Calculated properties

With DFT-PBEsol, we obtain for hexagonal ZnS (ε_biax = -3% in the (11-20) plane) a strain along the (11-20) plane normal of 2.871 %.